Simulation summary

Cu3GaGe (Pmmn, orthorhombic)
functional: r²SCAN
electrons per atom (filled shells, Ge 4s): 1.6
band centre from the Fermi level (filled shells, Ge 4s): -8.62 eV
electrons per atom (filled shells, Ge 4p): 3.0
band centre from the Fermi level (filled shells, Ge 4p): -3.70 eV

SrTa2Ir2 (I4/mmm, tetragonal)
functional: r²SCAN
plasma frequency: 3.94 eV
rms Fermi velocity: 4.83 ×10⁵ m/s
resistivity times mean free path: 16.3 ×10⁻¹⁶ Ω m²
lowest plasma frequency: 2.94 eV
highest plasma frequency: 4.36 eV
resistivity times mean free path along best axis: 13.8 ×10⁻¹⁶ Ω m²

Sc6SbAs2Te3 (C2/m, monoclinic)
functional: r²SCAN
mean Bader basin volume (Sc): 12.0 Å³
mean Bader basin volume (Sb): 36.9 Å³
mean Bader basin volume (As): 31.9 Å³
mean Bader basin volume (Te): 37.8 Å³

PdZr6Cl15 (Im-3m)
functional: r2SCAN+rVV10
mean Bader charge (Pd): -2.24 e
mean Bader charge (Zr): 2.09 e
mean Bader charge (Cl): -0.69 e

Y3Ni2Ga4 (C2/m)
functional: r²SCAN
nearest neighbours (Ni–Ga): 2.44 Å
nearest neighbours (Y–Ga): 2.89 Å
nearest neighbours (Y–Ni): 2.92 Å

HfTa2N (P4/nmm, tetragonal)
functional: r²SCAN
field gradient Vzz (Hf): -20.9 ×10²¹ V/m²
field gradient's asymmetry (Hf): 0.00
quadrupole coupling size (Hf): 1705 MHz
highest NQR line (Hf): 365 MHz
field gradient Vzz (N): -2.30 ×10²¹ V/m²
field gradient's asymmetry (N): 0.00

hexagonal Na3P (P6_3/mmc, hexagonal)
functional: r²SCAN
mean Bader charge (Na): 0.77 e
mean Bader charge (P): -2.32 e

Pd3BiSb (C2/m, monoclinic)
functional: HSE
calculated band gap with spin-orbit coupling: 0.00 eV

CaMgTe2 (Pmmn)
functional: r2SCAN+rVV10
energy above hull: 38 meV/atom
cohesive energy: 3.70 eV/atom
density: 4.57 g/cm³
formation energy with spin-orbit coupling: -1.430 eV/atom

CsRb4CuSb2 (R-3m)
functional: r2SCAN+rVV10
quadrupole coupling size (Cu): 43.6 MHz
highest NQR line (Cu): 21.8 MHz
field gradient Vzz (Sb): 0.58 ×10²¹ V/m²
field gradient's asymmetry (Sb): 0.00
quadrupole coupling size (Sb): 7.68 MHz
highest NQR line (Sb): 2.30 MHz

RbGaHfBr6 (P-31c, trigonal)
functional: r2SCAN+rVV10
hole mass (in the ab plane): 8.4 m_e
hole mass (along c): 34 m_e

KGdMgTe3 (Cmcm, orthorhombic)
functional: r2SCAN+rVV10
volume: 34.3 Å³/atom

RaMg2OsH8 (P4_2/mmc, tetragonal)
functional: r²SCAN
distance to the next valence band: 0.00 eV

CaIn2Sb (P4/mmm, tetragonal)
functional: r2SCAN+rVV10
states at Fermi level with spin-orbit coupling: 0.40 per eV per atom

SrIrAgGe (P4/nmm)
functional: r²SCAN
bulk modulus: 61 GPa

ZnSnSb2 (I-42d)
functional: r2SCAN+rVV10
mean Bader charge (Zn): 0.32 e
mean Bader charge (Sn): 0.36 e
mean Bader charge (Sb): -0.34 e